{"compound": "alpha-Al2O3", "space_group": "R-3c", "system": "defect pair of a chlorine-for-oxygen substitution and a fluorine-for-oxygen substitution, charge 0", "method": "r2SCAN", "remark": "such values missed their lab check, which had only other elements", "Al 2p EB(defective) − EB(pristine) in the initial-state picture for an atom 3.4 Å from the defect centre [eV]": -0.36, "Al 2p EB(defective) − EB(pristine) in the initial-state picture for an atom 3.8 Å from the defect centre [eV]": 0.28}